At the r2SCAN+SOC level, La3Ag3In (010) (No. 2) (film thickness 11.2 Å) shows a work function of 2.8 eV.
According to DFT-PBEsol, Y3GeTe2 (100) (No. 71) (film thickness 4.2 Å) has a work function of 3.4 eV.
At the DFT (LDA) level, ordered Hf0.5Ti0.5Si2 (110) (No. 51) (film thickness 7.6 Å) shows a work function of 4.3 eV.
At the DFT-HSE06 level, a (0001)-oriented slab of MgAg3In3 (around 11 Å in thickness, indices relative to the ordered structure's axes) (remark: doubtful: this k-mesh is coarse for a metal) shows a work function of 3.9 eV.